Formula & Case & Theory & Remark & Result \\
\hline
fluorine interstitial (F_i) in a-In-Ga-Zn-O with In:Ga:Zn = 4:1:1 & fluoride site at q = -1, F–In bond lengths 2.08, 2.15 and 2.26 Å, E_F at the CBM, referenced to ½F2 & DD-PBE0 & a learned potential made the glass; not checked against measurements; one site in one model & formation energy at charge -1 -3.05 eV \\
CH2 adsorbed on the silicon-terminated (021) face of the C49 polymorph of TiSi2 (a axis shortest, b axis longest) & - & rev-vdW-DF2 & this method missed its lab check & formation energy ΔE_f with respect to gaseous CH4 and H2 0.59 eV \\
SiHF surface species on an WSi2(112) slab (tetragonal, Si-terminated) & - & optB88-vdW//rev-vdW-DF2 & the same calculation in rev-vdW-DF2 missed its lab check; the surface itself rearranges & formation energy referenced to gas-phase HF, SiH4 and H2 -1.74 eV \\
one added water molecule (whole or as two hydroxyls) in amorphous In-Zn oxide (In:Zn = 1:1) & at a site beside a void where it rests at charge 0 as two hydroxyls, with O bonded to Zn at 1.91 Å, Zn at 2.03 Å, In at 2.34 Å, and O bonded to Zn at 1.97 Å, In at 2.23 Å, Zn at 2.29 Å, Fermi level at the conduction band minimum, against water vapour & HSE06 (relaxed in HSE06) & a learned potential made the glass; not checked against measurements, and a related check on crystals missed; without dispersion; one site in one model & formation energy at charge 0 -0.95 eV \\